The reaction GeH4(g) → GeH3* + H* (dissociative adsorption; GeH3 goes to the B atom and H to the Ge atom) at the two atoms of one dimer (bare Ge and bare B) on clean Ge(001)-2x1 (2.56 nm² cell) was studied in rev-vdW-DF2//r2SCAN+rVV10 (remark: not checked against measurements), where its adsorption energy of the reactant before it reacts (negative values mean binding) equals -0.30 eV and its reaction energy for the lowest-energy site found, from separated reactants to product equals -1.64 eV.
Within rev-vdW-DF2, the band of the bend of CH bonded to two C and Ru (the 7th highest in wavenumber of 8 such; one mode per cell) at the reacting site after the step Ru(chd)(CO)3 → Ru(chd)(CO)2* + CO (chd = 1,3-cyclohexadiene) on α-cristobalite SiO2(101) with 4.9 single silanols per nm² (1.6 nm² cell) (remark: such values missed their lab check in r2SCAN+rVV10; the product may have lower forms) is found to have a harmonic frequency of 897 cm^-1.
The reaction SH* → S* + H* (decomposition of an adsorbed fragment; the group's H moves to a surface As atom that is three or more bonds from its site, and its S atom bonds to a surface In atom that is two bonds from its site) at two bonded surface atoms (In-SH and As-H) on otherwise bare InAs(110) (1.57 nm² cell) was studied in transition-state theory on HSE06-D3(BJ)//r2SCAN+rVV10 (remark: r2SCAN+rVV10 missed its lab check on barriers), where its decadic logarithm of the kinetic constant for passing over the barrier, k in s⁻¹, at 400 °C equals 4.3, its decadic logarithm of the kinetic constant for passing over the barrier, k in s⁻¹, at 550 °C equals 5.5 and its decadic logarithm of the kinetic constant for passing over the barrier, k in s⁻¹, at 700 °C equals 6.4.
Within rev-vdW-DF2, the SiH$_{2}$Cl adsorbate on the Si termination of TaSi$_{2}$(10$\bar{1}$2) with an existing N(CH$_{3}$)$_{2}$ adlayer (3.9 N(CH$_{3}$)$_{2}$ nm⁻²) (1.53 nm² cell) (remark: the layer rearranges into a higher form than its reference, and a lower one may exist) is found to have a net adsorbate charge (Bader partitioning of the electron density) of -0.62 e, a work function change upon adsorption, ΔΦ of 0.36 eV and a highest unscaled harmonic adsorbate frequency ω$_{max}$ of 2069 cm^-1.
hydroxylated monoclinic ZrO2(001), with 7.5 bridging OH per nm², after replacing 3.7 OH per nm² by F (1.07 nm² cell) was studied in r2SCAN+rVV10 (remark: from a provisional projection), where its bond-averaged F-Zr ICOHP for added F atoms with Zr coordination number 2 equals -3.49 eV and its average F–Zr ICOBI of added F atoms coordinated to 2 Zr equals 0.38.
Within r2SCAN with half a core hole, an O atom (neighbours Ga at 1.84 Å (which has 4 O), Ga at 1.92 Å (4 O), Zn at 1.97 Å (4 O), Zn at 2.42 Å (5 O)) in amorphous ternary oxide containing gallium and zinc in a mole ratio of 1 to 2 (defect-free, quenched sample 1, 1 eV broadening, energy scale calibrated to ZnO's measured peak) (remark: such values missed their lab check; a learned potential made the glass) is found to have a leading-edge position of the O K-edge XAS at σ$_{abs}$ = 0.25 Mb of 532.81 eV, an absorption-weighted mean photon energy ⟨E⟩ at the O K edge from 528 to 548 eV of 539.14 eV, a photon energy of the 1st of 2 absorption maxima at the oxygen K edge of 535.5 eV and a photon energy of O K-edge absorption peak 2 of 2 of 541.5 eV.
Within r2SCAN, a Ga atom (bonded to 6 O; 3.69 Å from the defect) at interstitial H (charge -1; as a hydroxyl; nearest metals Ga at 2.4 Å, Ga at 2.5 Å, Ga at 2.6 Å, Ga at 3.1 Å and Ga at 3.2 Å) in amorphous ternary oxide containing gallium and zinc in a mole ratio of 5 to 1 (remark: such values missed their lab check; a learned potential made the glass; metals trap two of the electrons; includes a lasting rearrangement of the glass) is found to have a ⁷¹Ga C_Q of 19.9 MHz and an electric field gradient asymmetry parameter of 0.29.
Within LDA, wurtzite Al0.67Sc0.33N with Zn on 4.17% of the cation sites and O on 4.17% of the anion sites (stress-free, one quasi-random Al30Sc16Zn2N46O2 cell, uniform polarization reversal through the layered hexagonal structure) is found to have a spontaneous polarization P$_{s}$ (half the switched charge along c) of 102.5 μC/cm2.
Within r2SCAN, a complex of a vacancy on the O sublattice and an Al dopant on a Sc site in cubic scandium sesquioxide [Ia$\bar{3}$] (charge +2, C1 symmetry, atom: the defect's Al, with 5 O as neighbours) (remark: the structure may be metastable in r2SCAN) is found to have an on-site IFC along the stiffest principal axis (rest of the lattice fixed) of 21.4 eV/Å², a second-largest eigenvalue of the single-atom Hessian (all other atoms frozen) of 17.4 eV/Å² and an on-site force constant along the softest direction (all other atoms fixed) of 14.7 eV/Å².
An N atom (bonded to 1 Ge at 1.79 Å and 3 Ga at 1.97 to 2.01 Å; bonded to the added Ge; 1.6 Å into the GaN from the interface at the Ga face (0001) of GaN) at a Ga dangling bond (backed by three N) with Ge in place of the Ga (charge +2; 1.2 Å into the GaN from the interface at the Ga face (0001) of GaN) in a stack of GaN capped with SiO$_{2}$ on its polar surfaces was studied in r2SCAN ΔSCF on HSE06 geometries (remark: atoms' shifts narrowly missed their lab check; one small model of the interface), where its N 1s binding energy shift referenced to the average in the interior of defect-free GaN equals 1.54 eV.
An O atom (neighbours Zn at 2.01 Å (which has 4 O), Zn at 2.04 Å (3 O), Zn at 2.05 Å (4 O), Zn at 2.10 Å (4 O), Zn at 2.44 Å (5 O); 3.21 Å from the defect) at an O vacancy with one H 2.2 Å away (charge -1; as H on metal; the missing O was bonded to 1 In and 3 Zn; the metals nearest to the vacant site are Zn at 1.6 Å, In at 1.9 Å, Zn at 2.1 Å, Zn at 2.2 Å and Zn at 3.2 Å) in amorphous ternary oxide containing indium and zinc in a mole ratio of 1 to 3 was studied in r2SCAN ΔSCF (remark: not checked against measurements; a learned potential made the glass; the structure isn't a minimum in HSE06; it may ionize in a larger cell; metals trap two of the electrons, and in HSE06 such forms are almost never as stable as charge +1; without the cell's charged background, about 0.2 eV higher per unit of positive charge), where its O 1s core-level shift (CLS) from the mean O binding energy in the pristine film equals -0.47 eV.
CH$_{3}$O on Rh(111) at an initial Cp coverage of 1.9 nm⁻² (1.57 nm² cell) was studied in RPBE//rev-vdW-DF2 (remark: the same calculation in rev-vdW-DF2 missed its lab check on clean surfaces; the clean surface's cell may differ in width), where its shift in adsorption energy vs. the clean surface (positive if weaker) equals 0.21 eV.
Within binary-encounter-Bethe (BEB) theory on G0W0 levels//ωB97X-D3(BJ), gaseous ReS2 (name: rhenium disulfide) (remark: not checked against measurements) is found to have an electron-impact ionization rate constant (Maxwellian EEDF, T$_{e}$ = 2 eV) of 6.5e-16 m³/s, an electron-impact ionization rate constant (Maxwellian EEDF, T$_{e}$ = 3 eV) of 4.7e-15 m³/s, an electron-impact ionization rate constant (Maxwellian EEDF, T$_{e}$ = 5 eV) of 2.7e-14 m³/s and an electron-impact ionization rate constant (Maxwellian EEDF, T$_{e}$ = 10 eV) of 1.2e-13 m³/s.
Within r2SCAN, amorphous ZrO$_{2}$ with one added Co atom (Fermi level at mid-gap) (remark: not checked against measurements; a learned potential made the glass) is found to have an energetically favoured charge state of 2 e.
Within HSE06 ΔSCF on r2SCAN geometries, an O atom (neighbours Zn at 1.84 Å (which has 3 O), Zn at 1.96 Å (5 O), In at 2.13 Å (5 O)) in amorphous In-Ga-Zn oxide (In:Ga:Zn = 1:1:4) (defect-free, quenched sample 5) (remark: not checked against measurements; a learned potential made the glass) is found to have an O 1s core-level shift (CLS) from the mean O binding energy in the pristine film of -0.21 eV.
Within r2SCAN+rVV10, acetic acid adsorbed on fluorinated anatase TiO2(001), with 4.7 terminal F per nm² (coverage 0.78 per nm², intact) (remark: the real surface's reconstruction is left out) is found to have a shortest bond from adsorbate O to surface Ti of 1.99 Å, a shortest donor-H-to-acceptor distance in O-H···F hydrogen bonds from the adsorbate of 1.68 Å, a maximum adsorption-induced C–O bond length change of -0.063 Å, a maximum adsorption-induced O–H bond length change of 0.023 Å and a largest change in C-C bond length on adsorption of -0.015 Å.